Simulation summary

| Compound | Space group | Case | Theory | Remark | Result |
|---|---|---|---|---|---|
| Mo | Im-3m, cubic | periodically ordered alloy containing 1 In_Mo per 16 Mo lattice sites, neutral Mo15In cell of symmetry Pm-3m, in tension along [100], other stresses relaxed | RPBE | - | true tensile stress at 1% strain 2.84 GPa; true tensile stress at 2.5% strain 6.77 GPa; true tensile stress at 5% strain 12.4 GPa; true tensile stress at 7.5% strain 16.9 GPa; true tensile stress at 10% strain 19.7 GPa; true tensile stress at 11.2% strain 20.3 GPa |
| W thermal ALD on W(110) with WOF4 as the precursor and SiH4 as the co-reactant | - | doses: 10 Pa for 2 s then 100 Pa for 10 s, with 5 s purges | a mean-field microkinetic model on rev-vdW-DF2 (worse than guessing on published processes) | this model missed its lab check; some by-products' volatility is assumed; saturation is unsure, as dense layers rebuild the surface; rests on which adsorbates are assumed to crowd each other; the film may be impure; by-products leave only because the model's crowding weakens their binding; near this end, the outcome rests on a by-product's vapour pressure, which is very unsure | lower bound of the atomic layer deposition temperature window, scanned over 50–400 °C 175 °C |
| antipolar orthorhombic (Pbca) Hf0.5Zr0.5O2 with La on 12.5% of the cation sites and W on 6.25% of the cation sites | - | stress-free, one quasi-random Hf13Zr13La4W2O64 cell | HSE06 on r2SCAN+rVV10 geometries | not checked against measurements | theoretical Eg (counting any defect levels) 3.8 eV |
| hexagonal La2O3 | - | defect pair of a substitutional zirconium impurity at the lanthanum site and the oxygen vacancy, charge -2, spin 3/2, on the O site with 4 La at a mean 2.39 Å, about C3v symmetry, nucleus: O with 1 Zr at 2.06 Å and 3 La at 2.41 to 2.61 Å, 2.61 Å from the atom with the most spin, mean of 3 alike | PBEsol on HSE06 geometries | - | a_iso(¹⁷O) -0.22 MHz; ¹⁷O dipolar hyperfine coupling T (A∥ = a_iso + 2T) 1.02 MHz; eQV_zz/h at the ¹⁷O nucleus -1.33 MHz; Voronoi atomic spin population ρ 0.102 electrons |
| Si(001)-(2×1):H surface (termination intact outside the sites involved) | - | band of the bend of SiH bonded to Ge and two Si (2 modes per cell) at the reacting site after the step Ge2H6(g) → Ge2H5* + H* (at the two atoms of one dimer (bare Si and bare Ge)), 2.4 nm² cell | PBEsol | not checked against measurements; the product may have lower forms; rough, from few k-points | absolute IR intensity A per cell (E ∥ surface, both directions summed) 600 km/mol |
| bixbyite In2O3 | Ia-3 | interstitial H next to interstitial O, net spin 1 μB at charge +2 and 0 μB at charge +1, in a metastable form at charge +1 | HSE06 | the pair isn't bound at some charges; from an extrapolated curve; such values missed their lab check | relaxation energy in charge state +2, from the equilibrium geometry of charge state +1 1.18 eV; Huang–Rhys factor on the q = +2 potential energy surface, starting from the q = +1 structure 33 |
| GaInO4Zn | R3m, rhombohedral | substitutional platinum impurity at the gallium site, ordered model, charge -1, Pt relaxed off the site, no free-carrier scattering, averaged over directions | PBEsol (partly with r2SCAN force constants) + T-matrix and Boltzmann transport | the same calculation in r2SCAN missed its lab check on dopants that give free carriers; the defect's scattering is probably a little low; the real, disordered material conducts heat much less well | threshold defect concentration (10% decrease in lattice thermal conductivity κ_lat, 300 K) 1.8e+19 cm^-3; threshold defect concentration (50% decrease in lattice thermal conductivity κ_lat, 300 K) 3.8e+20 cm^-3 |
| amorphous indium zinc oxide with an atomic In:Zn ratio of 1:3 | - | O atom (bonded to 2 In and 2 Zn; 3.15 Å from the defect) (the lower in shift of 2 such) at an O vacancy holding one H (charge -1; as H on metal; the missing O was bonded to 2 In and 1 Zn; nearest metals Zn at 1.9 Å, In at 2.1 Å, In at 2.2 Å, Zn at 2.6 Å and Zn at 2.9 Å) | r2SCAN | not checked against measurements; a learned potential made the glass; it may ionize in a larger cell; metals trap two of the electrons, and in HSE06 such forms are almost never as stable as charge +1; without the cell's charged background, about 0.2 eV higher per unit of positive charge; with the core hole its sign may differ | initial-state contribution to the O 1s binding energy shift from the average over O atoms in the defect-free film 0.23 eV; change in the atom's initial-state O 1s binding energy on introducing the defect 0.11 eV |
| amorphous In-Ga-Zn oxide (In:Ga:Zn = 10:1:1) | - | H atom (neighbours In at 1.82 Å (which has 4 O), Zn at 2.16 Å (4 O); nearest O at 2.61 and 2.64 Å) at interstitial H (charge -1; as H on metal; nearest metals In at 1.8 Å, Zn at 2.2 Å, In at 2.8 Å, In at 3.2 Å and In at 3.2 Å) | r2SCAN | such values missed their lab check, which had only other elements; a learned potential made the glass; usually not the lowest form at this charge; includes a lasting rearrangement of the glass | ²H quadrupolar coupling constant (C_Q) 0.048 MHz; asymmetry ηQ of the quadrupole coupling tensor 0.15 |
| AsGa | - | substitutional palladium impurity at the gallium site, charge 0, spin 3/2, about Td symmetry, nucleus: Ga with 4 As at 2.45 to 2.46 Å, 3.99 Å from the atom with the most spin, mean of 12 alike | HSE06 | the ground state is unsure; the isotropic part lacks core polarization | gallium-69 contact hyperfine constant 7.27 MHz; ⁶⁹Ga anisotropic hyperfine parameter b (A∥ = a + 2b) 2.00 MHz |
| reaction in which H2O2 in water oxidizes the aluminum–phosphorus bond of the AlP model cluster Al(OH)2(H2O)-PH2 | - | 3 further explicit waters, etchant at 1 mol/L, multistep oxidation | ωB97M-V/SMD//B3LYP-D4 | this method missed its lab check; B3LYP-D4 and ωB97M-V disagree, so the saddle may be misplaced; probably too high, as this functional overestimates saddles with a long O-O bond; the metal has fewer neighbors than in many solids, so may react far more easily than its film; the metal may hold too few waters; ωB97M-V's barriers on metals are below measured ones | Gibbs free energy barrier at 25 °C (largest rise from the reactants or any preceding minimum) 77.5 kJ/mol; log10 of the Eyring rate constant per bond (s⁻¹) at 25 °C and 1 M etchant -0.8 |
| Hf | P6_3/mmc, hexagonal | in shear on (0001) along [1-100], other stresses relaxed | RPBE | - | shear stress (true) at 1.4% applied shear strain 0.78 GPa; shear stress (true) at 3.5% applied shear strain 1.92 GPa; shear stress (true) at 7% applied shear strain 3.63 GPa; shear stress (true) at 10.5% applied shear strain 4.90 GPa; shear stress (true) at 12.2% applied shear strain 5.30 GPa; shear stress (true) at 14% applied shear strain 5.54 GPa |
| monoclinic ZrO2 | P21/c | N on O's site next to Si on Zr's site, charge +2, spin 1/2, on the O site with 3 Zr at a mean 2.09 Å, about C1 symmetry, nucleus: Si with 4 O at 1.71 to 1.79 Å and 1 N at 1.84 Å, part of the defect, 1.84 Å from the atom with the most spin | PBEsol on HSE06 geometries | the isotropic part lacks core polarization | ²⁹Si isotropic hyperfine coupling constant 19.7 MHz; axial spin-dipolar term b of the ²⁹Si A-tensor (A∥ = a_iso + 2b) -0.86 MHz |
| octafluorocyclobutane adsorbed on hydroxylated rutile SnO2(110), with 4.7 terminal OH and 4.7 bridging OH per nm² | - | coverage 0.78 per nm², intact | r2SCAN+rVV10 | not checked against measurements; depends on the slab's thickness | adsorption energy E_ads (negative = exothermic) -0.49 eV |
| diamond-cubic Ge | Fd-3m | P on Ge's site next to a vacancy of Ge, net spin 0 μB at charge -1 and 1 μB at charge -2 | HSE06 | the spin is unsure; depends on the cell's size; such barriers missed their lab check, and real ones can be far lower | classical electron capture barrier at charge -1 from the configuration coordinate diagram 0.18 eV; activation barrier for capture of an electron at charge -1, Marcus model 0.32 eV |
| the reaction Hf(NH3)F4* → Hf(NH2)(HF)F3* on Hf/N-terminated HfN(100) | - | - | optB88-vdW//rev-vdW-DF2 | this method puts whole depositions too far uphill | ΔE_rxn (species adsorbed separately) 1.39 eV |
| bilayer of GaSe-type Ga2SSe (S-Ga-Ga-Se from the bottom) on ZrS2 in AbC BccB stacking | - | sites lettered from the bottom, anions in capitals, strained to a common lattice | r2SCAN+rVV10 | not checked against measurements | energy relative to AbC AbbA stacking 12.53 meV per unit cell; interlayer gap Δz between the interfacial atomic planes 3.157 Å; Δφ (electrostatic potential in vacuum, above minus below) 238.6 mV; interlayer C-mode frequency (rigid-layer approximation) 14.0 cm⁻¹; rigid-layer breathing mode frequency 32.8 cm⁻¹; bottom-to-top interlayer electron transfer Δn -0.85 ×10¹² cm⁻² |
| SiHCl3 adsorbate on a substrate-free WS2 monolayer | - | coverage 0.72 per nm², intact | ωB97M-V//r2SCAN+rVV10 | not checked against measurements | adsorption energy E_ads (negative = exothermic) -0.46 eV |
| otherwise bare Si(001) 2×1 surface whose outermost layer is Ge | - | reaction CH2* → CH* + H* (decomposition of an adsorbed fragment; the group's H moves to a surface Ge atom that is three or more bonds from its site) bridging neighbouring atoms of two dimers in one row (Ge and Ge), 2.36 nm² cell | r2SCAN+rVV10 | the surface rearranged as it relaxed | TS bond length of the new H-Ge bond 1.67 Å; TS bond length of the scissile C-H bond 2.10 Å; TS imaginary frequency (lower bound) 700 cm⁻¹ |
| bilayer of H-MoSTe (S-Mo-Te from the bottom) on H-MoSTe (Te-Mo-S from the bottom) sliding from AbA BcB to AbA CaC stacking | - | sites lettered from the bottom, anions in capitals | LDA | not checked against measurements; rough, as the gap is nearly or fully closed | line energy of a shear domain wall in the Frenkel-Kontorova model 1.079 eV/nm; formation energy of a tensile domain wall within the FK model 1.713 eV/nm; domain wall width w_tensile (FK model) 5.32 nm |
| first transition state for cleavage of the Si–O bond in the SiO2 cluster model SiF3-OSi(OH)3 by OH⁻ in aqueous solution | - | 1 further explicit water, etchant at 1 mol/L, associative path; at this point: Si-O forms and H transfer | B3LYP-D4/C-PCM | - | Si–O distance to the leaving group 1.582 Å; magnitude of the imaginary wavenumber 83 cm⁻¹; silicon–oxygen separation along the forming bond 2.545 Å; angle of the bond being formed to the leaving-group bond 83 ° |
| CSi | F-43m, cubic | in shear on (001) along [110], other stresses relaxed | HSE06 on r2SCAN geometries | on a coarse k-mesh that may miss the band edges | energy gap Eg at the strain of maximum r2SCAN stress 0.79 eV |
| rutile TiO2 | P42/mnm | Al on Ti's site next to interstitial H, charge 0, C1 symmetry, local vibrational mode: the highest of 2, mainly a stretch of O-H | r2SCAN | the perfect host has unstable modes in r2SCAN | mode frequency (harmonic) 3552 cm⁻¹; harmonic frequency with the defect's H replaced by D 2584 cm⁻¹; harmonic frequency ω with an O atom 0.98 Å away from the defect's H labeled as ¹⁸O instead of ¹⁶O 3541 cm⁻¹ |
| elementary step W(CH3)6* → W(CH2)(CH3)5* + H* on the Si termination of tetragonal WSi2(112) at 4.8 nm⁻² I precoverage | - | 1.24 nm² cell | optB88-vdW//rev-vdW-DF2 | the same calculation in rev-vdW-DF2 missed its lab check on clean surfaces' barriers; the surface itself rearranges; the layer rearranges into a higher form than its reference, and a lower one may exist; a lower path, on which other bonds change too, may exist; only an estimate, as no saddle converged; the clean surface's value is doubtful | coverage-induced shift of the transition-state energy from its clean-surface value, both relative to the gas phase 1.95 eV |